TaNb3C2N2 [Pmm2], O substituting for N (next to 6 Nb), 12.5% O; r²SCAN; DOS near E$_F$ (about ±0.4 eV): 0.484 states/eV per atom
ε-Ti2N [P42/mnm], neutral O interstitial, 24-atom cell, N-rich; SevenNet-l3i5 (machine-learned potential); defect formation energy: -4.05 eV
(100)-oriented GaBi surface [P4/nmm, #129], t$_{film}$ = 9.3 Å; MS2; calculated band gap: 0.00 eV
TaMoSe$_4$ [Pmmn, #59], ultrathin sheet, thickness 1 layer; PBE+D3(BJ); heat of formation: -0.61 eV/atom
(11-20)-oriented BAlAsSb surface [R3m, #160], t$_{film}$ = 5.8 Å; HSEsol; E$_{vac}$ − E$_{CBM}$: 4.16 eV
(110)-oriented YVRu$_2$ surface [P4/mmm, #123], t$_{film}$ = 8.7 Å; SevenNet-0 (machine-learned potential); E$_{surf}$: 1.28 J m-2
(10-10)-oriented wurtzite ZnS surface, t$_{film}$ = 16.2 Å; revPBE+D3; E$_{vac}$ − E$_{CBM}$: 3.30 eV; vs experiment: ZnS (phase not stated): electron affinity 3.9 eV (300 K)
TiCuAl$_4$ [Amm2, #38]; SevenNet-l3i5 (machine-learned potential); Hill-averaged shear modulus G$_H$: 24.28 GPa; VRH Young's modulus: 67.32 GPa